Cu3Sn [P6_3/mmc] | PBEsol | electronic density of states near the Fermi level (within about 0.4 eV) 0.263 states/eV per atom
MgCdTe2 [P4/mmm] | r2SCAN | electronic density of states near the Fermi level (within about 0.4 eV) 0.295 states/eV per atom
Mg4Ru2CuAg [P4/mmm], 2/2 SL | rev-vdW-DF2 | electronic density of states near the Fermi level (within about 0.4 eV) 0.508 states/eV per atom
SrCaNb2O6 [P4/mmm], 1 + 1 superlattice | HSE06 | electronic density of states near the Fermi level (within about 0.4 eV) 0.217 states/eV per atom
CdHgSeS [R-3m], 4 + 4 superlattice | PBEsol (remark: doubtful: the k-mesh, or the interpolation on it, may be too coarse) | electronic density of states near the Fermi level (within about 0.4 eV) 0.344 states/eV per atom
HfZrZnN [C2/m], 2/2 SL | HSE06 | electronic density of states near the Fermi level (within about 0.4 eV) 0.330 states/eV per atom
rutile niobium dioxide [P4_2/mnm] | LDA | electronic density of states near the Fermi level (within about 0.4 eV) 0.466 states/eV per atom
SrNi3 [R-3m] | PBEsol | electronic density of states near the Fermi level (within about 0.4 eV) 1.241 states/eV per atom
CaLaTeSe [P4mm], 2/2 SL | r²SCAN+SOC | electronic density of states near the Fermi level (within about 0.4 eV) 0.388 states/eV per atom
Y2Ni2Cu2ZnCd [Pm], 1/1 SL | TASK | electronic density of states near the Fermi level (within about 0.4 eV) 0.515 states/eV per atom
TaTiCo2Pt2Al2 [Pmm2], 1/1 SL | r2SCAN | electronic density of states near the Fermi level (within about 0.4 eV) 0.713 states/eV per atom
Mn [Im-3m] | PBEsol | electronic density of states near the Fermi level (within about 0.4 eV) 2.089 states/eV per atom